AlIn2Sb3 in Imm2 was studied in HSE06+D3(BJ)-ATM, where its computed band gap Eg equals 0.97 eV.